First-principles data

Compound	Symmetry	Case	Theory	Calculated smallest direct gap [eV]
HfZrO4	Cmmm	-0.8% uniaxial strain along [001]	GLLB-SC	6.669